Computed values

Q: What does HSE06 hybrid DFT give for MgAc2O4 in I4/mmm?
A: The electron band mass is 0.46 mₑ.